Simulation summary

HSE06 run on Al on Si's site near the interface of pseudomorphic Si0.75Ge0.25 on Si(001), Δz = 2.0 Å into Si from interface 1, site with coordination 4 (all Si) (remark: one site in one model; shallow levels aren't counted) finished: defect charge q stable over the whole Si0.75Ge0.25 bandgap = -1 e
HSE06 run on regular Si atom (as a self-trapping site) near the interface of HfO2/SiO2 on Si0.75Ge0.25(001) strained to Si, 0.2 Å from interface 2 (first SiO2/HfO2 interface), on the a-HfO2 side, 4 O in the site's coordination shell (remark: one site in one model; shallow levels aren't counted) finished: defect charge q stable over the whole Si0.75Ge0.25 bandgap = 0.00 e
HSE06 run on regular Si-Si bond near the SiO2/relaxed Si0.75Ge0.25(001) interface, depth in Si0.75Ge0.25 = 1.3 Å relative to interface 2, first-shell neighbours 2×O, 2×Si (remark: one site in one model; shallow levels aren't counted) finished: defect charge q stable over the whole Si0.75Ge0.25 bandgap = 0.00 e